Simulation summary

When Cs2HfF6 (caesium hexafluorohafnate) [P-3m1, trigonal] is calculated with r2SCAN, of the electrons alone, at long wavelengths, the birefringence magnitude is 0.025 and the optical refractive index is 1.512.